First-principles data

K4TlNp3Se8 [R-3m]; r2SCAN+rVV10; total magnetic moment per atom: 0.00 μB/atom
Cs4Cu3F10 [C2]; r2SCAN; total magnetic moment per atom: 0.18 μB/atom
Ni2Co3O8 [P-1]; r2SCAN+U; total magnetic moment per atom: 0.00 μB/atom
CeLiPa₂Se₄ [P2/m]; r2SCAN; total magnetic moment per atom: 0.35 μB/atom
Eu₅Nb₄O₁₅ [P3̄m1]; r2SCAN; total magnetic moment per atom: 0.29 μB/atom
Ag₃As₂O₈ [P1]; r2SCAN; total magnetic moment per atom: 0.08 μB/atom
K3CeU2S6 [C2/m]; r2SCAN+rVV10; total magnetic moment per atom: 0.58 μB/atom
TiCoNiIn [F-43m]; r2SCAN; total magnetic moment per atom: 0.49 μB/atom
HfTiZn4 [Pmmm]; r2SCAN; total magnetic moment per atom: 0.00 μB/atom
MnO₈Sn₂Ta [Cmmm]; r2SCAN+U; total magnetic moment per atom: 0.00 μB/atom
As₃C₃Cr₂Ti₄ [C2/c]; r2SCAN; total magnetic moment per atom: 0.00 μB/atom
CaCoLa [Cmcm]; r2SCAN; total magnetic moment per atom: 0.00 μB/atom
K2MnNp2Se6 [C2/m]; r2SCAN+rVV10; total magnetic moment per atom: 0.00 μB/atom
AgScUSe4 [Imma]; r2SCAN+rVV10; total magnetic moment per atom: 0.00 μB/atom
Fe₃Ir₈ [C2/m]; r2SCAN; total magnetic moment per atom: 0.29 μB/atom
CoCrP₂ [P2₁/m]; r2SCAN; total magnetic moment per atom: 0.00 μB/atom
Br₇Cs₃Pu₂ [Cmmm]; r2SCAN+rVV10; total magnetic moment per atom: 1.00 μB/atom
CsF₁₂Rb₄Zn₃ [Im3̄m]; r2SCAN; total magnetic moment per atom: 0.05 μB/atom
CoMgSn₄ [I4/mcm]; r2SCAN; total magnetic moment per atom: 0.17 μB/atom
BiNpO₄ [P4/mmm]; r2SCAN; total magnetic moment per atom: 0.33 μB/atom
MoFeRhPt [I-4m2]; r2SCAN; total magnetic moment per atom: 0.62 μB/atom
BiCe₂N [P4/nmm]; r2SCAN+rVV10; total magnetic moment per atom: 0.48 μB/atom
K3YU2S6 [C2/m]; r2SCAN+rVV10; total magnetic moment per atom: 0.50 μB/atom
NiTa8Se8 [Pnma]; r2SCAN; total magnetic moment per atom: 0.01 μB/atom